DFT results

Compound; Symmetry; System; Theory; Remark; Result
H atom elimination from SiH₃(OCH₂CF₃) upon gas-phase electron capture to leave the SiH₂(OCH₂CF₃)⁻ anion; -; -; PBE0-D3(BJ)//ωB97X-D3(BJ); not checked against measurements; 0 K thermochemical threshold energy 2.04 eV
monoclinic ZrO₂ (P21/c) with 3.12% of its metal sites occupied by Sn and 3.12% of its O sites empty, the vacancies being uncompensated; -; cell and ions relaxed to zero stress, single Zr₃₁SnO₆₂ SQS cell; DFT (PBEsol); not checked against measurements; computed energy gap (counting any defect levels) 1.52 eV
Al(N(CH₃)₃)* → Al* + N(CH₃)₃* on the Co(0001) surface; -; -; harmonic transition-state theory on optB88-vdW//rev-vdW-DF2; the same calculation in rev-vdW-DF2 missed its lab check on barriers; "log10(kf/s⁻¹) at 200 °C 4.6; log10(kf/s⁻¹) at 300 °C 6.2; log10(kf/s⁻¹) at 400 °C 7.3; log10 of the site-normalized backward rate constant in s⁻¹ at unit coverages, 300 °C 9.2"
DB_As + F (As back-bonded to 2 Ga and 1 In) near the Al₂O₃/In₀.₅Ga₀.₅As(110) interface; -; depth 1.0 Å in In₀.₅Ga₀.₅As, interface 2 = lower (110) In₀.₅Ga₀.₅As face meeting Al₂O₃; HISS; "one site in one model; the site was built around H, so may be tight; a lower structure may be missing; the passivant also bonds to other atoms; not checked against measurements"; "passivation reaction energy Er (products minus reactants) using F₂ molecules as the reference, with the Fermi level halfway between the In₀.₅Ga₀.₅As band edges -2.48 eV; passivation reaction energy (negative if exothermic) from HF, releasing 1/2 H2 (Fermi level at mid-gap of In0.5Ga0.5As) 0.56 eV"
Mo-doped polar orthorhombic (Pca2_1) ZrO₂ with Mo on 6.25% of the cation sites and compensating vacancies on 3.12% of the cation sites; -; cell and ions relaxed to zero stress, single Zr₂₉Mo₂O₆₄ SQS cell; r2SCAN meta-GGA; -; "average low-frequency dielectric constant at constant strain 28.5; static k value along the long a-axis at fixed strain 23.7; static dielectric constant along b at fixed strain 29.2; clamped static relative permittivity along the polar axis c 32.7"
surface reaction C₂H₂(ads) + O(ads) → CHC(ads) + OH(ads) on Pt(111); -; -; rev-vdW-DF2; not checked against measurements; ΔE_rxn (species adsorbed separately) 0.69 eV
amorphous Ga-Zn oxide (Ga:Zn = 2:1); -; "O atom (neighbours Ga at 1.83 Å (which has 3 O), Zn at 2.10 Å (4 O), Ga at 2.11 Å (5 O), Zn at 2.11 Å (4 O); 3.21 Å from the defect) at an O vacancy (charge +1; the missing O was bonded to 3 Ga; nearest metals Ga at 1.5 Å, Ga at 2.0 Å, Ga at 2.9 Å, Zn at 3.4 Å and Ga at 3.5 Å)"; LAK on r²SCAN geometries; "a learned potential made the glass; this form is never the stable one in HSE06"; "s-orbital spin population in the atom's PAW sphere 0.005 electrons; spin-up minus spin-down p occupancy of the atom's PAW sphere 0.098 electrons"
a-HfO₂ slab with 6.7 surface OH per nm²; -; "reaction O-H* + Hf(NMe2)4 → O-Hf(NMe2)3* + HNMe2 (Hf(NMe2)4 = tetrakis(dimethylamido)hafnium) at a full inhibitor layer of methanethiol (bound by MeSH + OH* → CH3S* + H2O; 3.3 per nm²), supercell area of 1.19 nm²"; rev-vdW-DF2//r²SCAN+rVV10; "not checked against measurements; from a constrained structure, not a true saddle; one patch of a glass that a learned potential made"; "transition-state energy relative to the separated reactants -1.05 eV; shift of the transition-state energy by the inhibitor, inhibited less uninhibited surface, each at its best site 0.62 eV"
amorphous In-Ga-Zn oxide (In:Ga:Zn = 2:1:3); -; "H atom (of a hydroxyl; nearest O at 1.012 and 1.53 Å; its O has Zn at 1.98 Å (which has 4 O), In at 2.17 Å (4 O), In at 2.21 Å (6 O)) at interstitial H (charge -1; as a hydroxyl; nearest metals Zn at 2.4 Å, Ga at 2.5 Å, In at 2.7 Å, In at 2.7 Å and In at 2.7 Å)"; LAK on r²SCAN geometries; "such values missed their lab check, which had only other elements; a learned potential made the glass; metals trap two of the electrons, and in HSE06 such forms are almost never as stable as charge +1; includes a lasting rearrangement of the glass"; "²H quadrupolar coupling constant (C_Q) 0.157 MHz; electric-field-gradient (EFG) asymmetry η 0.04"
wurtzite GaN with 8.33% La on the cation sublattice; -; (0001) film, +2% biaxial strain, one Ga₄₄La₄N₄₈ SQS, single-domain; r²SCAN+rVV10; not checked against measurements; "piezoelectric coefficient e33 1.16 C/m2; piezoelectric coefficient e31 -0.29 C/m2; piezoelectric coefficient e15 -0.25 C/m2; effective piezoelectric stress coefficient e31,f of a clamped film -0.65 C/m2"
low-density amorphous InGaZnO₄ (5.24 g/cm³); -; "O atom (bonded to 2 In and 2 Zn; 3.56 Å from the defect) at an O vacancy (charge +2; the missing O was bonded to 1 In, 1 Ga and 1 Zn; nearest metals In at 2.2 Å, Zn at 2.2 Å, Ga at 2.8 Å, Zn at 3.1 Å and In at 3.5 Å)"; HSE06 on r²SCAN geometries; "such values missed their lab check; a learned potential made the glass; includes a lasting rearrangement of the glass"; ¹⁷O QCC (C_Q) -3.40 MHz
bare (110) face of tungsten; -; "reaction Hf(OtBu)4 → Hf(OtBu)3* + OtBu* (Hf(OtBu)4 = tetrakis(tert-butoxo)hafnium) at a full inhibitor layer of acetic acid (bound by AcOH → C2H3O2* + ½ H2; 7.4 per nm²), less one molecule per cell,, supercell area of 1.48 nm²"; r²SCAN+rVV10; "not checked against measurements; from a constrained structure, not a true saddle; the inhibitors move aside, over an unknown barrier"; "transition-state energy relative to the separated reactants 4.79 eV; activation barrier from the adsorbed state 5.43 eV; shift of the transition-state energy by the inhibitor, inhibited less uninhibited surface, each at its best site 7.69 eV"
Si(001)-(2×1)-H surface with the in-plane lattice strained −1.5% from its unstrained value; -; "reaction Si2H6(g) + H* → SiH3* + SiH4(g) (exchange with a surface group; the molecule's Si atom gives one of its own H atoms to the leaving group, and takes the surface's) at a surface Si atom, surface supercell of 2.29 nm²"; r²SCAN+rVV10; -; "d(Si–Si) at the TS (bond formed) 3.08 angstrom; distance between Si and H at the transition state, the shorter of two bonds the reaction forms 1.57 angstrom; TS bond distance Si-H, longer of the two bonds formed in the reaction 2.25 angstrom; TS bond length of the Si–Si bond that is cleaved 2.59 angstrom; transition-state interatomic distance of the Si–H bond broken in the reaction, smaller of two values 1.51 angstrom; TS bond length of the longer of the two Si–H bonds that are cleaved 1.81 angstrom"
cubic NiAl (nickel monoaluminide); Pm3̄m, #221; ledge along [011] on the (100) surface terminated by the Al layer, unreconstructed, one layer high, from the vicinal (5 -1 1) surface with terraces 10.1 Å wide, third lowest-energy edge termination in PBEsol at midway chemical potentials, whose least coordinated atom is Al with 4 neighbours, with 1 more Al atom per period than the crystal and its terraces would have, for the Ni atom with 11 neighbours within 2.98 Å; DFT (PBEsol); -; "displacement Δz from the ideal bulk site along the outward normal of the vicinal surface -0.04 angstrom; mean bond strain with respect to the bulk crystal -1.4 %; centre of the occupied d band (εd − EF) -2.53 eV"
baddeleyite (zirconia); -; vacant oxygen site (Vac_O), O site, CN = 4 (Zr), d_avg = 2.21 Å, M = 1 μB (q = +1), 0 μB (q = 0), metastable at q = +1; HSE06 + one-dimensional multiphonon theory; "other routes probably dominate; near or past the s-wave limit, so it only shows fast capture; such values missed their lab check badly, and real capture can be far faster"; "direct multiphonon-emission cross section for conduction-band electron capture at 300 K, q = +1 3.1e-15 cm²; direct multiphonon-emission cross section for conduction-band electron capture at 150 K, q = +1 3.1e-15 cm²; direct multiphonon-emission cross section for conduction-band electron capture at 450 K, q = +1 4e-15 cm²; nonradiative electron capture coefficient at 300 K, direct multiphonon emission, for a center initially in charge state +1 2.1e-08 cm³/s; Eσ for electron capture near 300 K, initial charge state q = +1 0.01 eV"
second transition state in the aqueous cleavage of the Si-H bond of SiHF2-H by HF2⁻; -; "3 further explicit waters, etchant at 1 mol/L, associative path; at this point: Si-F forms and H transfer"; B3LYP-D4/C-PCM; -; "Si-H bond distance (bond to the leaving group) 1.491 angstrom; imag. freq. (abs. value) 204 cm^-1; length of the partially formed Si-F bond 2.218 angstrom; angle between the forming bond and the leaving-group bond 81 deg"